Computed values

DFT-r2SCAN predicts that S at the Σ13 (510)[001] symmetric tilt grain boundary in bcc Mo (one solute atom per 0.76 nm²) (remark: only its sign was checked against measurements) has a Rice-Wang change in the work of separation per solute atom (negative if embrittling) (solute at its most stable site on either fracture surface) of -2.14 eV and a change in the work of separation per area (solute at its most stable site on either fracture surface) of -0.45 J/m².

r2SCAN with HSE06 band edges predicts that As on the N site (As_N) in sinoite (disilicon dinitride oxide) (remark: such peaks were too low in GaN) has an emission peak if radiative (hole capture at charge -2) of 2.90 eV.

DFT-r2SCAN gives layered hexagonal (held flat) Al0.75Sc0.25N with Lu on 12.5% of the cation sites (stress-free, one quasi-random Al30Sc12Lu6N48 cell) (remark: the same calculation in HSE06 missed its lab check) a calculated band gap (counting any defect levels) of 1.89 eV.

RPBE//rev-vdW-DF2 gives CoI2 adsorbed on Al/Co-terminated CoAl(110) (remark: the same calculation in rev-vdW-DF2 missed its lab check) an adsorption energy (negative if bound) of -2.59 eV and a formation energy (against Co(s), HI(g) and H2(g)) of -2.10 eV.

ωB97X-D3(BJ) gives gaseous CH2⁺ (doublet, cation of: methylene) a Hirshfeld charge on the C atom of 0.58 e, a Hirshfeld charge on each H atom of 0.21 e, a Hirshfeld spin population on the C atom of 0.90 and a Hirshfeld spin population on each H atom of 0.05.

transition-state theory on optB88-vdW//r2SCAN+rVV10 gives the reaction [CH3O3S]* + Hf(NMe2)4 → NMe2* + [CH3O3S]Hf(NMe2)3* (Hf(NMe2)4 = tetrakis(dimethylamido)hafnium) at a full inhibitor layer of methanesulfonic acid (bound by MeSO3H → CH3SO3* + ½ H2; 5.7 per nm²) on Ru(0001) (clean surface) (1.57 nm² supercell, gas pressure 10 Pa) (remark: not checked against measurements; a surface atom is drawn up, over an unknown barrier; from a constrained structure, not a true saddle; includes a rearrangement of the surface; with estimated vibrations) a log10 of the rate constant of the reaction from the adsorbed state in s⁻¹ (250 °C) of -35.3.

r2SCAN+rVV10//rev-vdW-DF2 predicts that atomic H adsorbed on Al/Sc-terminated Al3Sc(111) precovered with 6.9 H per nm² (A = 2.03 nm²) (remark: the same calculation in rev-vdW-DF2 missed its lab check on clean surfaces; the search may have missed a lower arrangement of the layer; the clean surface's cell may differ in width) has a change in adsorption energy from the clean surface (positive if weaker) of 0.26 eV.

ωB97M-V//ωB97X-D3(BJ) predicts that the gas-phase dissociation InH3(NH3)⁺ (in loosely held pieces) → InH2(NH3) + H⁺ (remark: not checked against measurements) has a dissociation energy at 0 K of 8.66 eV.

PBEsol on HSE06 geometries predicts that an O vacancy with added 2 F (charge 0; 5.6 Å into the amorphous Al2O3 from the interface; nearest its centre are F at 1.4 Å, Al at 1.7 Å and O at 1.9 Å) in a stack of a-Al2O3/a-InGaZnO4 stack (remark: atoms' shifts narrowly missed their lab check; one small model of the interface) has an initial-state Al 2p binding-energy shift caused by the defect (one atom 1.7 Å from the defect's centre) of 0.42 eV, an initial-state O 1s binding-energy shift caused by the defect (one atom 1.9 Å from the defect's centre, the lower in value of 2 sorts there) of 0.27 eV, an initial-state O 1s binding-energy shift caused by the defect (one atom 1.9 Å from the defect's centre, the higher in value of 2 sorts there) of 0.60 eV, an initial-state Al 2p binding-energy shift caused by the defect (one atom 2.1 Å from the defect's centre) of 0.22 eV, an initial-state Al 2p binding-energy shift caused by the defect (one atom 2.3 Å from the defect's centre) of 0.38 eV and an initial-state O 1s binding-energy shift caused by the defect (one atom 2.3 Å from the defect's centre) of 0.20 eV.

r2SCAN+rVV10//rev-vdW-DF2 predicts that Al(CH3)(ads) on θ-phase CuAl2(001), Al termination (A = 1.46 nm²) (remark: not checked against measurements; at best metastable in rev-vdW-DF2) has a mean formation energy per adsorbate (10.9 per nm², against Al(s), CH4(g) and H2(g)) of 0.63 eV.

transition-state theory on r2SCAN+rVV10 gives bis(cyclopentadienyl)ruthenium adsorbed on a full inhibitor layer of acetic acid (bound by AcOH → C2H3O2* + ½ H2; 6.7 per nm²) on Cu(111) (clean surface) (supercell area of 1.48 nm²) (remark: not checked against measurements; with estimated vibrations) a log10 of the rate constant of molecular desorption in s⁻¹ (150 °C) of 12.3.

scalar-relativistic CCSD(T) gives the Ge + Br system (two neutral atoms in free space) (zero of energy at infinitely separated atoms, lowest electronic state obtained) (remark: not checked against measurements) an interaction energy (1.8 Å apart) of 0.161 eV and an interaction energy (2 Å apart) of -2.475 eV.

DD-PBE0 predicts that interstitial H in loosely packed, low-density amorphous InGaZnO4 (4.75 g/cm³) (averaged across sites, E_F at the CBM, relative to half the H2 energy) (remark: a learned potential made the glass; not checked against measurements; some of its traps are shallow in r2SCAN, and may ionise in a larger cell) has a formation energy (charge -1) of -0.42 eV.

ωB97M-V//ωB97X-D3(BJ) predicts that the gas-phase dissociative electron attachment e⁻ + Hf(NMe2)3(OEt) → Hf(NMe2)3⁻ + OEt (remark: not checked against measurements; a structure keeps a stray imaginary mode) has a thermochemical threshold energy at 0 K of 5.18 eV.

PBE0-D3(BJ)//ωB97X-D3(BJ) predicts that the gas-phase dissociation TeO(OH) → TeO + OH (remark: not checked against measurements) has a bond dissociation energy at 0 K of 2.67 eV.

r2SCAN+rVV10 gives Ti adatom on a free-standing 1T-PtS2 monolayer with a nearest-neighbour S divacancy across the layer, one vacancy in the top and one in the bottom face (remark: this method missed its lab check; may not be converged; the empty opening is metastable) an energy relative to the free atom (at the transition state for passing through) of -5.81 eV and an energy relative to bulk Ti (at the transition state for passing through) of -0.94 eV.

HSE06 ΔSCF on r2SCAN+rVV10 geometries gives an N atom (in C6H17HfN2Se; bonded to 2 C and Hf; one of 2 alike) of the adsorbed product of the step O-Hf(NEtMe)3* + H2Se → O-Hf(NEtMe)2(SeH)* + HNEtMe (earlier: Hf(NEtMe)4 binds at O-H and loses NEtMe as HNEtMe) on α-cristobalite SiO2(101) surface with 4.9 single silanol groups per nm² (surface concentration Γ = 0.61 nm⁻²) (remark: not checked against measurements; the product may have lower forms) a core-level N 1s binding-energy shift (relative to N bonded to 2 C and Hf in gaseous Hf(NEtMe)4) of -0.03 eV.

r2SCAN+rVV10 predicts that the reaction La-O + HF → La-F + H-O of one molecule with one La-O bond in La2O3 with an amorphous structure (single site chosen for a low-energy TS and product: bond length 2.39 Å, La under attack bound to 6 O, departing O bound to 3 La with angles of 105° and 106° to that bond) (remark: this method missed its lab check on reaction energies; a learned potential made the glass; other bonds change too; the search is unsure in glasses with a metal; the molecule falls apart with no barrier; the attacked bond doesn't fully break) has a reaction energy (from the free gas and the empty glass, negative if favourable) of -3.21 eV.

HSE06 on r2SCAN geometries gives an O atom (neighbours Ga at 1.92 Å (which has 4 O), Zn at 1.99 Å (4 O), Ga at 2.06 Å (3 O), In at 2.39 Å (6 O); 3.6 Å from the defect) at an O vacancy (charge 0; the missing O was bonded to 3 Ga; nearest metals Ga at 1.6 Å, Ga at 1.8 Å, Ga at 2.4 Å, Zn at 2.7 Å and Ga at 3.5 Å) in amorphous In-Ga-Zn-O (In:Ga:Zn = 1:2:1) (remark: such values missed their lab check; a learned potential made the glass) a quadrupole coupling C_Q of ¹⁷O of -2.71 MHz and a field-gradient asymmetry η of 0.18.

r2SCAN+rVV10 gives planar-constrained hexagonal h-Al0.75Sc0.25N with 16.7% of the cations replaced by Y (in-plane cell vectors of the wurtzite phase's (0001) plane scaled by +3% biaxial strain, one special quasi-random Al28Sc12Y8N48 cell) an effective coordination number of N of 4.0 and a mean bond length of N of 2.011 Å.

r2SCAN+rVV10 gives 5-atom In nucleus on H-terminated Si(111) (1 H per top Si) (most favorable adsorption geometry found, cluster unreacted with the surface) (remark: this method missed its lab check; a larger cell may hold a lower, longer shape; rests on an intact structure that is metastable against reacting with the surface) a binding energy per atom against isolated adatoms (positive if bound) of 0.82 eV, an energy to detach one atom as an isolated adatom of 1.15 eV, a binding energy per atom against free atoms (positive if bound) of 1.58 eV and an energy to split into adsorbed clusters of 3 and 2 atoms of 2.12 eV.

r2SCAN+rVV10 gives acetylacetone (enol) adsorbed on non-crystalline Si3N4 with 4.3 surface NH2 and 4.3 surface NH per square nanometer (supercell area of 1.16 nm²) (remark: not checked against measurements; one patch of a glass that a learned potential made; the slab has a lower form) a molecular adsorption energy (negative if bound) of -0.72 eV.

scalar-relativistic r2SCAN gives an isolated pair of neutral Ba and Os atoms (lowest electronic state found) a highest occupied orbital energy (0.4 Å apart) of -4.27 eV, a highest occupied orbital energy (0.45 Å apart) of -3.48 eV, a highest occupied orbital energy (0.5 Å apart) of -3.01 eV, a highest occupied orbital energy (0.6 Å apart) of -3.08 eV, a highest occupied orbital energy (0.7 Å apart) of -3.95 eV and a highest occupied orbital energy (0.8 Å apart) of -2.06 eV.

optB88-vdW//rev-vdW-DF2 predicts that the reaction 0.04255 W(s) + WO2Cl2(g) → 0.03191 W17O47(s) + 1/2 WOCl4(g) (remark: this method missed its lab check, putting depositions too far uphill) has an electronic reaction energy of -0.98 eV, a reaction free energy with each gas at 1 bar (200 °C) of -0.41 eV, a reaction free energy with each gas at 1 bar (300 °C) of -0.30 eV and a reaction free energy with each gas at 1 bar (400 °C) of -0.19 eV.

PBEsol ΔSCF on r2SCAN+rVV10 geometries gives a surface Ni atom (bonded to H, 6 Al and 4 Ni, and to B of the adsorbate; 0.1 Å below the adsorbate-free surface's top heavy atom) beside reacted B2H6 (split into B2H5 (on Al and Ni) and H (on Ni)) on bare NiAl(110) (coverage 1.08 per nm²) (remark: its lab check passed, but had no case like this; other products may be lower) a core-level Ni 2p3/2 binding energy (from the Fermi level, calibrated to one measured line) of 852.90 eV and a core-level Ni 2p3/2 binding-energy shift (relative to the substrate's own line) of 0.03 eV.

r2SCAN+rVV10//rev-vdW-DF2 predicts that the elementary step NH2* + * → NH* + H* on tetragonal MoSi2(112) with Si termination (remark: not checked against measurements) has a reaction energy (each species adsorbed separately) of -0.12 eV.

DFT-r2SCAN gives missing O atom with H added, near the boundary of amorphous Al2O3 on amorphous InGaZn4O7 (z = 2.2 Å into amorphous InGaZn4O7, with z = 0 at interface 1) (remark: one site in one model; a lower structure may be missing; the passivant doesn't stay bonded at the defect; includes a wider rearrangement of the stack; its depth differs with its charge; not checked against measurements) a passivation reaction energy (negative if exothermic) exchanging atoms with H2 molecules (Fermi level at mid-gap of amorphous InGaZn4O7) of -0.85 eV.

r2SCAN on r2SCAN+rVV10 geometries predicts that 180° domain wall on (010) in ferroelectric orthorhombic Pca2_1 Hf0.5Zr0.5O2 with Er substituted for Hf at the wall (X_2^- mode changes sign across the DW, polar layers unshifted (locally Pbca), [001] layered cation ordering, q = -1, site (0, 0, 0) in the nonpolar reference cell, 1 defect/53 Å² of DW) (remark: not checked against measurements; uncorrected for its images' field, which can attract the wall) has a binding energy to the wall (positive if they attract) of 0.044 eV and a size of its energy difference between the two domains of 0.001 eV.

harmonic transition-state theory on r2SCAN+rVV10//rev-vdW-DF2 gives the elementary step SiI3OH* + * → SiI2OH* + I* on Mo3Si(110) with Si termination (remark: the same calculation in rev-vdW-DF2 missed its lab check on barriers; the barrier may be too low, as DFT didn't follow the whole path) a log10 of the forward rate constant in s⁻¹ (200 °C) of 8.8, a log10 of the forward rate constant in s⁻¹ (300 °C) of 9.5, a log10 of the forward rate constant in s⁻¹ (400 °C) of 10.0, a log10 of the backward rate constant in s⁻¹ (300 °C, per site at unit coverages) of 4.5 and a log10 of the reaction probability per collision from the gas (300 °C) of 0.0.

HSE06-D3(BJ)//r2SCAN+rVV10 predicts that MoO2Cl2 adsorbed on a full inhibitor layer of butanethiol (bound by BuSH + OH* → C4H9S* + H2O; 3.3 per nm²), less one molecule per cell, on amorphous HfO2 with 6.7 OH per nm² (1.19 nm² cell) (remark: not checked against measurements; one patch of a glass that a learned potential made) has a molecular adsorption energy (negative if bound) of -1.35 eV.

rev-vdW-DF2 predicts that an adlayer of atomic Si on Si-terminated IrSi(011) (axes b < a < c) (A = 1.57 nm²) has a work function (0.6 per nm²) of 4.90 eV, a mean Bader charge per adsorbate (0.6 per nm²) of 0.54 e, a work function (2.5 per nm²) of 4.75 eV, a mean Bader charge per adsorbate (2.5 per nm²) of 0.51 e, a work function (7.6 per nm²) of 4.72 eV and a mean Bader charge per adsorbate (7.6 per nm²) of 0.35 e.

DFT-HSE06 gives Zn on the In site (Zn_In) in indium mononitride (in the q = -1 charge state) a distance from Zn to N (the 4 nearest N) of 2.10 Å and a stretching force constant between Zn and N (the 4 nearest N) of 2.9 eV/Å².